DFT results

Q: What does EV93 give for Mg2LiAlSe4 in I-42m?
A: The computed lowest direct bandgap is 3.639 eV.

Task: estimate the PBE0 result for Sn3Nb2S10 in No. 12 (+1.5% shear strain between [010] and [100]).
Answer: computed lowest direct bandgap 1.471 eV

Task: estimate the GW (G₀W₀@PBE) result for GaBN2 in No. 39.
Answer: computed lowest direct bandgap 4.570 eV

Q: What does PBEsol give for NaCsPo in No. 129?
A: The computed lowest direct bandgap is 1.455 eV.

Q: What does PBEsol give for Al2YCNO in No. 166 (on the lattice of ScAl2CNO) (remark: doubtful: the gap is so narrow that the bands may be crossed or inverted)?
A: The computed lowest direct bandgap is 0.906 eV.

Task: estimate the r²SCAN-L result for Hf2Te3SeCl4 in No. 8.
Answer: computed lowest direct bandgap 0.822 eV

Q: What does HSE06 give for LuSe2 in C2/m?
A: The computed lowest direct bandgap is 2.330 eV.

Task: estimate the GW (G₀W₀@r²SCAN) result for chalcopyrite MgSiP2 (-1.5% uniaxial strain along [110]).
Answer: computed lowest direct bandgap 2.264 eV
In the lab, unstrained MgSiP2 (chalcopyrite, I-42d) shows a band gap of 2.03 eV (298 K, pseudodirect, E perpendicular to c, photoconductivity).

Task: estimate the HSEsol result for pyrochlore-type Sc2Si2O7.
Answer: computed lowest direct bandgap 5.688 eV

Q: What does r²SCAN+rVV10 give for C10H2F4O2Te in No. 2?
A: The computed lowest direct bandgap is 2.834 eV.

Q: What does HSE06 give for ordered Cd0.25Hg0.25Zn0.5S in No. 121 (+1% uniaxial strain along [001])?
A: The computed lowest direct bandgap is 2.012 eV, the ΔE vs. the undeformed cell is 0.251 meV/atom and the uniaxial stress (+ tensile, − compressive) is 0.422 GPa.

Q: What does HISS give for C6H6N4O2 in No. 2 (+1.5% biaxial strain in the (001) plane)?
A: The computed lowest direct bandgap is 4.775 eV.

Q: What does rev-vdW-DF2 give for alpha-CO?
A: The computed lowest direct bandgap is 5.817 eV.

Q: What does HSE06+D3(BJ) give for BiSe2 in No. 2 (at 4 GPa)?
A: The computed lowest direct bandgap is 0.751 eV.

Task: estimate the HSE06 result for Na2CsPO4 in No. 121 (on the lattice of CsNa2VO4).
Answer: computed lowest direct bandgap 5.348 eV

Q: What does B1WC give for C36H30N4 in No. 2?
A: The computed lowest direct bandgap is 1.318 eV.

Q: What does HSE06 give for MgHg2ZnTe4 in Pmm2?
A: The computed lowest direct bandgap is 1.125 eV.

Task: estimate the HSE06 result for Ti3Pb2O8 in No. 12.
Answer: computed lowest direct bandgap 3.043 eV

Task: estimate the HSE06 result for PdSrBr6 in No. 148.
Answer: computed lowest direct bandgap 1.934 eV

Task: estimate the WC result for TeSe3O in No. 1.
Answer: computed lowest direct bandgap 1.152 eV

Q: What does LDA give for Xe in No. 194 (at 1.5 GPa)?
A: The computed lowest direct bandgap is 6.011 eV.
In the lab, Xe (solid, Fm-3m) at ambient pressure shows a band gap of 9.28 eV (exciton absorption spectrum).

Task: estimate the HSE06@PBE result for Ta2Sr3O8 in No. 166.
Answer: computed lowest direct bandgap 5.737 eV

Q: What does B1WC give for ordered Cs0.75Na0.25Se in No. 71 (on the lattice of Cs3NaTe4)?
A: The computed lowest direct bandgap is 1.917 eV.

Task: estimate the HSE06 result for SnTiCa2PN3 in No. 6 (+1.2% biaxial strain in the (001) plane).
Answer: computed lowest direct bandgap 0.943 eV, ΔE vs. the undeformed cell 2.512 meV/atom and direction-averaged in-plane stress σ_ip (positive for tension) 2.372 GPa

Q: What does MS-PBEl give for ordered NbCoSi0.5Ge0.5 in No. 115 (-1.2% uniaxial strain along [001])?
A: The computed lowest direct bandgap is 1.341 eV.

Q: What does HSE12s give for K2TeI6 in No. 148?
A: The computed lowest direct bandgap is 2.418 eV.

Task: estimate the HSE06+D3 result for GeSn2S4Se2 in No. 12.
Answer: computed lowest direct bandgap 1.573 eV

Q: What does AM05 give for ordered Ba1.5Ca0.5Ag2SeTeF2 in No. 107?
A: The computed lowest direct bandgap is 1.034 eV.

Q: What does revTPSS give for MgCu2Sr2O2Se2 in No. 139?
A: The computed lowest direct bandgap is 1.198 eV.

Q: What does evGW0@PBEsol give for B-type Y2O3 (+4.5% biaxial strain in the (010) plane, other dimensions held)?
A: The computed lowest direct bandgap is 5.583 eV.
When unstrained Y2O3 (Ia-3) is measured, the band gap is 5.5 eV.

Task: estimate the HSE06 result for vacancy-ordered double perovskite Rb2SeBr6 in Fm-3m (+1.2% uniaxial strain along [111]).
Answer: computed lowest direct bandgap 2.912 eV, harmonic mean of the directional hole effective masses 1.885 m0, ΔE vs. the undeformed cell 0.148 meV/atom and uniaxial stress (+ tensile, − compressive) 0.163 GPa

Task: estimate the HSE06 result for SrRaSTe in No. 160 (on the lattice of BaSrSTe).
Answer: computed lowest direct bandgap 2.879 eV, harmonic mean of the directional hole effective masses 0.478 m0, Hill-averaged shear modulus G_H 23.52 GPa, modulus of elasticity (Hill average) 59.99 GPa, elastic modulus C11 71.51 GPa and elastic modulus C12 26.32 GPa